{"formula": "MgZn2S2Se", "sg": "Imm2, no. 44", "xc": "DFT-HSE06", "calculated band gap E_g [eV]": 3.24}
{"formula": "Ti2CSi", "sg": "P6_3/mmc, no. 194", "case": "(0001) plane strained biaxially by +1%", "xc": "mBEEF", "calculated band gap E_g [eV]": 0.00}
{"formula": "Fe4SbAs", "sg": "Imma, no. 74", "xc": "r2SCAN+SOC", "calculated band gap E_g [eV]": 0.00}
{"formula": "YbLuCo4", "sg": "I-4m2, no. 119", "xc": "DFT-HSE06", "calculated band gap E_g [eV]": 0.00}
{"formula": "AgMg2BO4", "sg": "I-42m, no. 121", "xc": "DFT-r2SCAN", "calculated band gap E_g [eV]": 1.77}
{"formula": "TiTaSi", "sg": "I4/mmm, no. 139", "xc": "PBEsol+DMFT", "calculated band gap E_g [eV]": 0.00}
{"formula": "Ba3Bi2", "sg": "P-3m1, no. 164", "case": "in the Sr3Bi2 lattice", "xc": "PBEsol+D3(BJ)+U+SOC", "calculated band gap E_g [eV]": 0.00}
{"formula": "Ca3NP", "sg": "P6_3/mmc, no. 194", "xc": "r2SCAN+D4+SOC", "calculated band gap E_g [eV]": 1.17}
{"formula": "Mo4W5", "sg": "P-3m1", "case": "+4.5% shear strain between [1-100] and [0001]", "xc": "TM", "calculated band gap E_g [eV]": 0.00}
{"formula": "GeBi2Te4", "sg": "R-3m, no. 166", "case": "uniaxially strained by +0.75% along [1-100]", "experiment": "unstrained GeBi2Te4 (R-3m): band gap = 0.18 eV", "xc": "DFT-HSE06", "calculated band gap E_g [eV]": 1.01}
{"formula": "InAl3BN5", "sg": "R3m, no. 160", "xc": "DFT-PBEsol", "calculated band gap E_g [eV]": 1.23}
{"formula": "W2Ti2Si3Ge", "sg": "Pm", "xc": "DFT-r2SCAN", "calculated band gap E_g [eV]": 0.00}
{"formula": "Sn5GeSi3C", "sg": "Cm, no. 8", "xc": "DFT-HSE06", "calculated band gap E_g [eV]": 0.00}
{"formula": "BeGePAs", "sg": "Cc, no. 9", "xc": "HSEsol+SOC", "calculated band gap E_g [eV]": 1.24}
{"formula": "Sr3CaSn2O8", "sg": "Pm, no. 6", "xc": "r2SCAN+D3(BJ)-ATM", "calculated band gap E_g [eV]": 3.23}
{"formula": "ZrZnGe2", "sg": "P4/nmm, no. 129", "xc": "DFT-HSE06", "calculated band gap E_g [eV]": 0.00}
{"formula": "LuAlSi", "sg": "Cmcm", "xc": "HISS", "calculated band gap E_g [eV]": 0.00}
{"formula": "Si2Ge3", "sg": "R-3m, no. 166", "experiment": "Si0.4Ge0.6 (alloy, amorphous): optical gap = 1.41 eV (film, hydrogenated alloy)", "xc": "DFT-HSE06", "calculated band gap E_g [eV]": 0.91}
{"formula": "Mn3Ni", "sg": "Pm-3m, no. 221", "xc": "PBEsol+DMFT", "calculated band gap E_g [eV]": 0.00}
{"formula": "MgO", "sg": "Fm-3m, no. 225", "case": "uniaxially strained by +1.6% along [110]", "experiment": "unstrained MgO (Fm-3m): band gap = 7.83 eV", "xc": "GW (G0W0@r2SCAN)", "calculated band gap E_g [eV]": 7.54}
{"formula": "B2 VRu", "sg": "Pm-3m", "case": "+1.5% biaxial strain in the (110) plane", "experiment": "unstrained VRu (CsCl type, Pm-3m): band gap = 0 eV (a metal, no gap)", "xc": "TM", "calculated band gap E_g [eV]": 0.00}
{"formula": "HfWTi2Si4", "sg": "Pm, no. 6", "xc": "DFT-PBEsol", "calculated band gap E_g [eV]": 0.00}
{"formula": "LiNaHgF6", "sg": "P312, no. 149", "xc": "HISS+SOC", "remark": "doubtful", "calculated band gap E_g [eV]": 1.21}
{"formula": "MgHg3S2Te2", "sg": "R3m, no. 160", "xc": "HISS+SOC", "calculated band gap E_g [eV]": 0.00}